When SnPb₃SeS₃ (Pm3̄m) is calculated with DFT-r2SCAN (remark: doubtful: it includes the strain energy of another functional's geometry), the ΔE_mix vs. Pm3̄m Pb₄SeS₃ and Pm3̄m Sn₄SeS₃ is 10.95 meV/atom.